First-principles data

| Formula | Space group | Case | Theory | Monolayer CBM In(p) fraction [%] | S s contribution to the monolayer conduction band minimum [%] | Monolayer CBM S(p) fraction [%] | Ti s contribution to the monolayer conduction band minimum [%] | Ti d character at the conduction band minimum of the free-standing monolayer [%] |
|---|---|---|---|---|---|---|---|---|
| InTiSBr5 | P2/m | orbitals: Br In S Ti | r²SCAN+rVV10 | 0.0 | 0.0 | 0.0 | 0.0 | 85 |